r²SCAN predicts that IrAu2Sn6 (space group Immm, No. 71) has a mean Bader charge (Ir) of -1.29 e, a mean Bader charge (Au) of -1.01 e and a mean Bader charge (Sn) of 0.55 e.
r2SCAN+rVV10 gives Na2Pb3ZrTe6 (space group C2/m) a mean Bader charge (Na) of 0.84 e, a mean Bader charge (Pb) of 0.79 e, a mean Bader charge (Zr) of 1.83 e and a mean Bader charge (Te) of -0.98 e.
r²SCAN predicts that C4A3 (space group I-43m, No. 217) has a mean Bader charge (Ca) of 1.61 e, a mean Bader charge (Al) of 2.56 e and a mean Bader charge (O) of -1.68 e.
r²SCAN gives ZrCrB4 (space group Pbam, No. 55) a mean Bader charge (Zr) of 1.82 e, a mean Bader charge (Cr) of 0.87 e and a mean Bader charge (B) of -0.67 e.